First-principles data

formula  symmetry  method  result
V9InSn2  P42/mmc  r2SCAN  maximum atomic magnetic moment μ_max 1.58 μ_B; saturation magnetization 0.00 T; absolute DOS spin polarization at E_F 0.00 %; energy gain of the FM state over the most stable alternative spin configuration -81 meV per magnetic atom
palladium telluride (Pd₅Te)  C2/m  r2SCAN  bulk elastic modulus 146 GPa